First-principles data

Within ωB97X-D3(BJ), an intermediate complex in the ligand exchange NbI5 + Al(C2H5)3 → Nb(C2H5)I4 + Al(C2H5)2I in the gas phase (singlet, with both the old and the new bonds) is found to have a Nb-I bond length (bond that breaks during the reaction) of 2.84 Å, a Mayer bond index of the Nb-I bond that the reaction cleaves of 0.79, an Al-C bond length (bond that breaks during the reaction) of 2.13 Å, a Mayer bond index of the Al-C bond that the reaction cleaves of 0.51, a r(Nb–C) for the bond made in the reaction of 2.43 Å and a Nb-C Mayer bond order (bond formed by the reaction) of 0.61.